Formula	Symmetry	Case	Functional	Remark	Result
zinc-blende indium monoarsenide	F-43m	Ca on the In site, at the allowed chemical potentials that minimize its formation energy	r2SCAN+rVV10 with HSE06 band edges	-	formation energy with Fermi level at valence band top (charge 0) 1.94 eV; formation energy with Fermi level at valence band top (charge -1) 1.99 eV
zirconium(IV) pyrophosphate (ZrP2O7)	Pnnm	S on the O site, Wyckoff position 8h (0.2, 0.93, 0.27)	DD-RSH-CAM	The perfect crystal gains by a distortion that a defect or a carrier set off in another calculation, so it is probably unstable at 0 K, and these numbers are for the undistorted form	transition level above valence band (+2/+1) 2.00 eV; transition level below conduction band (+2/+1) 7.02 eV; transition level above valence band (+1/0) 3.31 eV; transition level below conduction band (+1/0) 5.70 eV; transition level above valence band (0/-1) 7.82 eV; transition level below conduction band (0/-1) 1.20 eV
CaSb2O4(401) surface	C2/m	Sb (out of CaSb) termination above O (out of SbO2), O, SbO (out of SbO2), Ca (out of CaSb) and O, from the bulk band edges	r2SCAN+rVV10	-	electron affinity 2.04 eV
β-Ga2O3	C2/m	Fe on Ga's site next to S on O's site	PBE0	Fe_Ga–S_O(+6) may not be converged; Fe_Ga–S_O(+5) may not be converged; the host may rearrange around Fe_Ga–S_O(+5); the host may rearrange around Fe_Ga–S_O(+6)	transition level above valence band (+6/+5) 0.84 eV
Pd2ZrSe3	P21/m	-	r2SCAN+rVV10	-	exfoliation energy 25.3 meV/Å²; exfoliation energy 93 meV/atom; layer states at Fermi level 0.73 per eV per atom; layer work function 5.49 eV; layer thickness between outermost nuclei 3.49 Å
Hf2ON2	P1	Hf interstitial	r2SCAN with HSE06 band edges	further charges may be stable	zero phonon line (hole capture at charge +3) 1.76 eV; relaxation energy (hole capture at charge +3) 0.56 eV; mean phonon energy (hole capture at charge +3) 62 meV; lower bound on the Huang Rhys factor (hole capture at charge +3) 9.1; classical barrier to nonradiative capture (hole capture at charge +3) 0.64 eV; emission peak if radiative (hole capture at charge +3) 1.20 eV
Pd3P2S8	P-3m1	interstitial H, in the growth that favours it most	r2SCAN+rVV10 with HSE06 band edges	further charges may be stable	formation energy with Fermi level in mid gap 1.22 eV
YAgSnS3	Pnma	S-site vacancy, 4c position, (x, y, z) = (0.39, 0.25, 0.05), growth chemical potentials minimizing the defect's E_form	r2SCAN with HSE06 band edges	further charges may be stable	formation energy with Fermi level at valence band top (charge +2) 0.45 eV; formation energy with Fermi level at valence band top (charge 0) 2.63 eV